Computed values

Within r2SCAN meta-GGA, lithium barium orthosilicate (P63cm, #185) is found to have a calculated energy gap of the non-polar reference of 3.84 eV. Within r2SCAN meta-GGA, GaNb3O9 (gallium niobium oxide) (Pmc21, #26) is found to have a calculated energy gap of the non-polar reference of 2.75 eV.